DFT results

Q: What does r2SCAN give for Ca<sub>2</sub>CuZn<sub>5</sub> intermetallic [Cmcm]?
A: The volume-normalised absorption cross-section of a small spherical particle in water over 400–700 nm is 21 μm²/μm³ and the volume-normalised absorption cross-section of a small spherical particle in water over 700–1350 nm is 3.0 μm²/μm³.